## monoclinic HgBe$_{2}$Te$_{3}$ (Cc)
HSEsol results
heat of formation: -0.40 eV atom⁻¹

## rhombohedral MgGa$_{12}$N$_{2}$ (R$\bar{3}$m), no spin
r2SCAN meta-GGA results
heat of formation: -0.13 eV atom⁻¹

## orthorhombic CdAsP (I2$_{1}$2$_{1}$2$_{1}$)
r2SCAN meta-GGA results
heat of formation: -0.15 eV atom⁻¹

## orthorhombic Cu$_{2}$TiSe$_{3}$ (C222)
r2SCAN+rVV10 results
heat of formation: -0.72 eV atom⁻¹

## triclinic Cs$_{6}$Cd$_{6}$Te$_{11}$ (P1), no spin
r2SCAN+rVV10 results
heat of formation: -0.86 eV atom⁻¹

## In2SbP (I-42d)
HSE06 hybrid DFT results
heat of formation: -0.26 eV atom⁻¹

## VCrB8 (P2/m)
r2SCAN+rVV10 results
heat of formation: -0.30 eV atom⁻¹

## hexagonal Y$_{6}$OsTe$_{2}$ (P$\bar{6}$2m)
r2SCAN+rVV10 results
heat of formation: -0.81 eV atom⁻¹